Calculated properties

When Ge2Sc2Se5 (P-3m1) is calculated with PET-MAD-S 1.6 (machine-learned potential) (remark: doubtful: it includes the strain energy of another functional's geometry), the formation energy is -1.11 eV/atom.